Q: What does DFT (PBEsol) give for S₂Se₂WZr (space group Pm, No. 6)?
A: The electronic density of states near the Fermi level (within about 0.4 eV) is 0.247 states/eV per atom.

Q: What does DFT (PBE) give for Au₆CoSi (space group P4/mmm, No. 123) (at the lattice parameters of CoPd₆Si)?
A: The magnetization M is 0.0 Bohr magnetons per atom.

Q: What does DFT (PBE) give for GeSi (space group Cm, No. 8) (+2% (001) biaxial strain)?
A: The maximum distance from Si to its first-shell neighbors is 2.475 Å and the strain perpendicular to the (001) plane is -0.769 %.

Q: What does SevenNet-0 (machine-learned potential) give for γ′-AlCu₃?
A: The volume is 12 Å³ per atom.